TaMnCo2Sb2 in I-42d, no. 122 (face: (1 1 2)) was studied in the study of a magnetic slab (r2SCAN), where its rise of the most magnetic element's moment at the face equals 0.01 μB. Within the study of a magnetic slab (r2SCAN), Heusler Co2NbGa (face: (1 1 0)) is found to have a rise of the most magnetic element's moment at the face of -0.18 μB.